DFT results

Task: estimate the transition-state theory on rev-vdW-DF2//r2SCAN+rVV10 result for the reaction O-H* + MoO2Br2 → O-MoO2Br* + HBr at a full inhibitor layer of acetic acid (bound by AcOH + OH* → C2H3O2* + H2O; 3.4 per nm²), less one molecule per cell, on amorphous SiO₂ with 4.1 OH/nm² (at a gas pressure of 10 Pa, in a 1.45 nm² simulation cell) (remark: not checked against measurements; one patch of a glass that a learned potential made; the slab has a lower form; with estimated vibrations).
Answer: Arrhenius activation energy of the reaction from the adsorbed state (400 °C) 0.84 eV, log10 of the rate constant of the reaction from the adsorbed state in s⁻¹ (400 °C) 6.9, log10 of the reverse rate constant in s⁻¹ (400 °C) 9.6, Arrhenius activation energy of desorption of the gaseous product (400 °C) 0.24 eV, log10 of the rate constant of desorption of the gaseous product in s⁻¹ (400 °C) 12.9 and log10 of the reaction probability per collision (400 °C) -6.1